Simulation summary

compound  space group  case  method  result
MgS<sub>2</sub>Se<sub>2</sub>Sr<sub>3</sub>  P4mm  2/2 superlattice  PET-MAD-S 1.6 (machine-learned potential)  atomic volume 27.2 A^3/atom
Ge<sub>2</sub>HfTa<sub>2</sub>Zr  I4mm  -  r²SCAN  enthalpy of formation -0.67 eV atom⁻¹